crystal & space group & theory & result \\
\hline
orthorhombic MnRu₂Se₅ (manganese ruthenium selenide) & Cmc2₁ & r2SCAN+rVV10 & volume 18 Å³ per atom \\
Nb2MoO6 & P21/c & r2SCAN meta-GGA & largest atomic moment 0.90 μB; magnetisation 0.00 T; lead of parallel spins over the best other order -127 meV per magnetic atom \\